First-principles data

formula  symmetry  system  functional  result
UAg2F8  I4/mmm  -  MGGAC  computed VBM–CBM gap 1.49 eV
rhombohedral CaCo<sub>3</sub>SiGe<sub>3</sub>O<sub>12</sub>  R-3, no. 148  -  hybrid DFT (HSE06)  computed VBM–CBM gap 3.75 eV
monoclinic TaPtSe<sub>4</sub>  P2/m, no. 10  at a pressure of 2 GPa  rev-vdW-DF2  DOS near E<sub>F</sub> (about ±0.2 eV) 0.563 states/eV per atom
rhombohedral Mg<sub>3</sub>Hg<sub>2</sub>STe<sub>4</sub>  R3m, no. 160  under uniaxial strain of +2% in the [1-100] direction  PET-OMat-S (machine-learned potential)  volume 33.3 Å^3/atom